Simulation summary

Compound, Symmetry, Case, Method, Remark, Result
LuAuSi, P-6m2, -, GAM, doubtful, electronic DOS in a window of about ±0.4 eV centered on the Fermi energy 0.301 states/eV per atom
PtPd2In, P4/mmm, "Au substituting for Pd, 12.5% Au", AM05, -, electronic DOS in a window of about ±0.4 eV centered on the Fermi energy 0.687 states/eV per atom
Ru4SeCl9Br2, Pmm2, far configuration, rev-vdW-DF2, -, electronic DOS in a window of about ±0.4 eV centered on the Fermi energy 0.670 states/eV per atom
CoNiAl, I41md, "Ge substituting for Al (next to 2 Al, 6 Co and 4 Ni), 25% Ge", mBEEF, -, electronic DOS in a window of about ±0.4 eV centered on the Fermi energy 0.533 states/eV per atom; electron spin polarization in an energy window around EF -16.75 %; total magnetic moment per cell 6.548 μ_B; largest on-site spin moment 1.724 μ_B
Nb3V2N5, P-6m2, "phosphorus incorporated on the nitrogen sublattice (P(N)) (next to 3 Nb and 3 V), 1 of 20 replaced", r²SCAN+D3(BJ), -, electronic DOS in a window of about ±0.4 eV centered on the Fermi energy 0.182 states/eV per atom
Mg2Th, Fd-3m, "neutral Mg-on-Th antisite, 24-atom cell", r²SCAN, -, electronic DOS in a window of about ±0.4 eV centered on the Fermi energy 0.881 states/eV per atom
Mo5RuAl2, P-4m2, "germanium incorporated on the aluminum sublattice (GeAl), 1 of 8 replaced", GGA-PBEsol, -, electronic DOS in a window of about ±0.4 eV centered on the Fermi energy 0.574 states/eV per atom
Hf2Se3, P-31c, -, HSEsol, -, electronic DOS in a window of about ±0.4 eV centered on the Fermi energy 0.309 states/eV per atom
NiCuZnAl, P4mm, "lead incorporated on the aluminum sublattice (PbAl), 1 of 8 replaced", WC, -, electronic DOS in a window of about ±0.4 eV centered on the Fermi energy 0.351 states/eV per atom
B2 PdIn, -, "aluminum incorporated on the palladium sublattice (AlPd), 1 of 16 replaced", v2-sregTM, -, electronic DOS in a window of about ±0.4 eV centered on the Fermi energy 0.327 states/eV per atom
Ti2PtPdGa2, P-6m2, -, HSE, -, electronic DOS in a window of about ±0.4 eV centered on the Fermi energy 0.452 states/eV per atom
Zr3W3Al2C4, P-3m1, "hafnium incorporated on the zirconium sublattice (HfZr) (6-fold site), 1 of 12 replaced", HSE, -, electronic DOS in a window of about ±0.4 eV centered on the Fermi energy 0.295 states/eV per atom